Calculations on RuCu4Au4 [I4/mmm] with PBEsol yield a magnetization M of 0.07 μB per atom.